[HSE06 (relaxed in HSE06)] N_O in low-density a-InGaZnO4 (4.75 g/cm³), on a threefold-coordinated O site with Ga (1.83, 1.85 Å) and Zn (1.90 Å) neighbors in the pristine host (remark: a learned potential made the glass; not checked against measurements, and a related check on crystals missed; the RPA puts such levels lower in energy; one site in one model; includes a lasting rearrangement of the glass): trap depth Ec − Et (+/−) = 0.92 eV